DFT results

theta-aluminium oxide, V_Al-V_O complex, charge +1, spin 1, on the Al site with 4 O at a mean 1.77 Å and the O site with 3 Al at a mean 1.83 Å, about C1 symmetry, nucleus: Al with 4 O at 1.76 to 1.79 Å, 6.04 Å from the atom with the most spin by DD-PBE0 on HSE06 geometries (remark: the isotropic part lacks core polarization) -> ²⁷Al isotropic hyperfine coupling constant -8.23 MHz, ²⁷Al anisotropic hyperfine constant b (A∥ = a + 2b) 0.41 MHz